## Na2ZrSeO6 [R-3], under biaxial strain of +2% in the (0001) plane
PBEsol results
E(ε) − E(0): 7.593 meV atom⁻¹
avg. in-plane stress (+ = tension): 5.667 GPa